PBEsol predicts that Mo-site Au (AuMo) (6-fold site) in beta′-molybdenum trioxide in P21/c, no. 14 (1 in 8) has an energy of substitution of 11.04 eV.
TM predicts that MoCu2Br6 in R-3, no. 148 has a calculated band gap of 0.00 eV.
r2SCAN gives a neutral vacancy on the vanadium sublattice (v_V) in WV4Zr in F-43m, no. 216 (24-atom cell) (remark: doubtful: the result may have an error that comes from the set-up or the analysis) an average outward displacement of the defect's nearest neighbors of -0.122 angstrom.
r2SCAN gives CaLa2Pd2 in P4/mbm a D(E) averaged from about 0.4 eV below to about 0.4 eV above EF of 0.847 states/eV per atom.